PET-OMat-S+D3(BJ) (machine-learned potential) run on Ga2InN6Sc3 [P3m1, trigonal], neutral antisite scandium on the indium sublattice, 48-atom supercell, referenced to the pure elements finished: E_f = -4.53 eV
DFT-PBE run on ordered Hf0.5Zr0.5SiO4 [I-4m2, tetragonal], neutral hydrogen in an interstitial position, 36-atom supercell, referenced to the pure elements finished: E_f = 3.11 eV
PET-OMat-S (machine-learned potential) run on MoNbS4 [P-6m2, hexagonal], neutral sulfur-site vacancy (next to 3 Nb), 24-atom supercell, referenced to the pure elements (remark: doubtful: it includes the strain energy of another functional's geometry) finished: E_f = 2.27 eV
DFT-PBEsol run on PbFCl-type BaClF, neutral chlorine-site vacancy, 24-atom supercell, referenced to the pure elements finished: E_f = 4.54 eV
PET-MAD-S 1.6 (machine-learned potential) run on CRuTiV [P-3m1, trigonal], neutral titanium-site vacancy, 32-atom supercell, referenced to the pure elements finished: E_f = 5.15 eV
PET-OMAD-S (machine-learned potential) run on Mg5In [P-62m], neutral Mg vacancy (next to 3 In and 9 Mg), 36-atom cell, Mg-rich finished: E_f = 0.48 eV
DFT-PBEsol run on ordered Ti0.5Zr0.5N [P4/mmm, tetragonal], neutral titanium-site vacancy, 32-atom supercell, referenced to the pure elements (remark: doubtful: it includes the strain energy of another functional's geometry) finished: E_f = 3.32 eV
DFT-r2SCAN run on C3GeSi4 [Amm2, orthorhombic], neutral silicon-site vacancy (next to 4 C), 48-atom supercell, referenced to the pure elements finished: E_f = 3.23 eV
DFT-PBE run on GaInO4Zn [R3m, rhombohedral], neutral antisite gallium on the indium sublattice, 28-atom supercell, referenced to the pure elements (remark: doubtful: it includes the strain energy of another functional's geometry) finished: E_f = -0.65 eV
MS2 run on Al9Nb3Ti4 [P4/mmm, tetragonal], neutral aluminum-site vacancy (next to 8 Al and 4 Ti), 32-atom supercell, referenced to the pure elements (remark: doubtful: it includes the strain energy of another functional's geometry) finished: E_f = 1.36 eV
PBE+D3(BJ) run on CdS [I-4m2, tetragonal], neutral cadmium-site vacancy, 32-atom supercell at -0.5% equibiaxial strain parallel to (001), S-rich growth conditions (remark: doubtful: it includes the strain energy of another functional's geometry) finished: E_f = 2.90 eV
DFT-PBEsol run on PbPt10Si2Sn [Pmmm, orthorhombic], neutral antisite tin on the silicon sublattice, 28-atom supercell, referenced to the pure elements finished: E_f = 2.16 eV